{"formula": "Cl6 In1 La1 Tl2", "sg": "P2₁/c", "xc": "r2SCAN+rVV10", "computed band gap [eV]": 3.34}